DFT results

| Formula | Space group | Method | Result |
|---|---|---|---|
| Y3GaSe6 | Cmc2_1, no. 36 | r2SCAN+rVV10 | electron effective mass along c 0.55 m₀; electron effective mass along the b axis 0.75 m₀; electron effective mass along the a axis 1.4 m₀ |
| Ca2NdBiO6 | R3 | r2SCAN | effective mass of electrons in the (001) plane 0.79 m₀; electron effective mass along c 0.87 m₀ |
| C2H6TeI2 | C2/c, no. 15 | r2SCAN+rVV10 | effective mass of electrons in the [101] direction 0.11 m₀; electron effective mass along the b axis 6.9 m₀; effective mass of electrons in the [10−1] direction 8.6 m₀ |
| ErYO2Te | P2_1/m, no. 11 | r2SCAN | electron mass 10° off the [10−1] direction 0.43 m₀; electron effective mass along the b axis 0.80 m₀; electron mass 18° off the [101] direction 0.99 m₀ |
| CaBi2RuO6 | C2 | r2SCAN | electron effective mass along the b axis 1.0 m₀; electron effective mass at 10° from the normal to the bc plane 1.1 m₀; m_e* at 10° from c 2.4 m₀ |
| KBeAlH6 | P312, no. 149 | r2SCAN | effective mass of electrons in the (001) plane 0.82 m₀; electron effective mass along c 0.34 m₀ |
| BaCaPI | R3m, no. 160 | r2SCAN+rVV10 | effective mass of electrons in the (001) plane 0.48 m₀; electron effective mass along c 0.51 m₀ |
| Ag2PdF4 | I4/mmm, no. 139 | r2SCAN | effective mass of electrons in the (001) plane 0.75 m₀; electron effective mass along c 1.1 m₀ |
| Rb2K3AuP2 | P6_3/mmc, no. 194 | r2SCAN+rVV10 | effective mass of electrons in the (001) plane 0.38 m₀; electron effective mass along c 0.26 m₀ |
| LaGaI4 | C2/m | r2SCAN+rVV10 | electron effective mass along the b axis 0.77 m₀; m_e* (29° from c*) 3.7 m₀ |
| C5H8N2O4S | P2_1/c, no. 14 | r2SCAN+rVV10 | m_e* at 4° from c 9.8 m₀; electron effective mass along the b axis 20 m₀; electron effective mass at 4° from the normal to the bc plane 29 m₀ |
| KBeGaBr4 | P2_1/m, no. 11 | r2SCAN+rVV10 | electron effective mass along the b axis 0.67 m₀; effective mass m_n* for electrons 4° away from the a axis 1.6 m₀; m_e* (4° from c*) 9.7 m₀ |
| OsTc2O8 | P-3m1 | r2SCAN+rVV10 | effective mass of electrons in the (001) plane 0.63 m₀; electron effective mass along c 4.1 m₀ |
| CaRuVO6 | P-31c, no. 163 | r2SCAN | effective mass of electrons in the (001) plane 5.6 m₀; electron effective mass along c 29 m₀ |
| CsMgCoH6 | P312, no. 149 | r2SCAN | effective mass of electrons in the (001) plane 1.1 m₀; electron effective mass along c 1.3 m₀ |
| Pb4HgBr8 | C2/m, no. 12 | r2SCAN+rVV10 | electron effective mass along the b axis 0.40 m₀; electron effective mass at 8° from the normal to the bc plane 0.71 m₀; m_e* at 8° from c 2.2 m₀ |
| FeClF | P4_2/mmc, no. 131 | r2SCAN+U | effective mass of electrons in the (001) plane 11 m₀; electron effective mass along c 14 m₀ |
| CuCoPdO4 | Imma | r2SCAN+U | electron effective mass along the a axis 0.70 m₀; electron effective mass along the b axis 1.1 m₀; electron effective mass along c 1.1 m₀ |
| M'-LuTaO4 | P2/c, no. 13 | r2SCAN | m_e* at 27° from c 1.4 m₀; electron effective mass at 27° from the normal to the bc plane 3.1 m₀; electron effective mass along the b axis 3.4 m₀ |
| Nd7VO4Se8 | Pbam | r2SCAN | electron effective mass along c 6.0 m₀ |
| Na6CuCl8 | I4/mmm, no. 139 | r2SCAN | effective mass of electrons in the (001) plane 9.2 m₀ |
| LiCr2PaO8 | I-4m2, no. 119 | r2SCAN | electron effective mass along c 1.1 m₀ |
| Li2CaSiSe4 | I-42m, no. 121 | r2SCAN | effective mass of electrons in the (001) plane 0.45 m₀; electron effective mass along c 0.38 m₀ |
| NbIBr3 | Immm, no. 71 | r2SCAN+rVV10 | electron effective mass along c 2.2 m₀; electron effective mass along the a axis 2.2 m₀; electron effective mass along the b axis 3.0 m₀ |